{"compound": "polar orthorhombic (Pca21) ZrO2", "system": "epitaxially strained to the (101) plane of the polar phase at 0% biaxial strain, in its own lowest-energy orientation", "method": "GGA-PBEsol", "remark": "not checked against measurements", "computed energy band gap [eV]": 3.9}
{"compound": "amorphous SiO2 with 4.1 F atoms/nm²", "system": "C atom (bonded to 3 H and Hf) of intact adsorbed Hf(MeCp)2Me(OMe), surface coverage 0.69 nm⁻²", "method": "HSE06 ΔSCF on r2SCAN+rVV10 geometries", "remark": "its lab check passed, but had no case like this; one small patch, and a learned potential made the glass; the surface is metastable, as it has a lower form; partly dissociated, with a bond stretched by over 18%", "C 1s core ionization energy (relative to the vacuum level of the surface with no adsorbate, calibrated using one experimental peak) [eV]": 288.57}
{"compound": "the gas-phase dissociative electron attachment e⁻ + Cu(thd)2 → Cu(thd)⁻ + thd", "system": "thd: 2,2,6,6-tetramethyl-3,5-heptanedionato", "method": "ωB97M-V//ωB97X-D3(BJ)", "remark": "not checked against measurements", "thermodynamic threshold energy at 0 K [eV]": 2.83}
{"compound": "free-standing ZrO2 slab (parent phase: tetragonal P42/nmc, orientation: (101), cation layers: 6)", "system": "Miller-indexed on a 3.6 × 3.6 × 5.2 Å cell, no adsorbates, 1 Ta and 1 N on Zr and O sites respectively per 45 Å² cell in the outermost cation layer", "method": "r2SCAN+rVV10", "remark": "not checked against measurements", "d_min(Ta–N) [Å]": 1.96, "mean per-bond change in bond vector at large distances from the dopants [Å]": 0.01}